DFT results

## anatase cell of 16 TiO2 units in which lutetium replaces 1 of the titanium atoms and fluorine replaces 1 of the oxygen atoms, most stable of the arrangements considered, mechanically free, symmetry Pm
GGA-PBEsol results
remark: not checked against measurements
frequency of the lowest optical mode at Γ in the 48-atom cell without LO-TO splitting: 55 cm⁻¹
highest Γ-point optical phonon frequency (48-atom cell, without LO-TO splitting): 828 cm⁻¹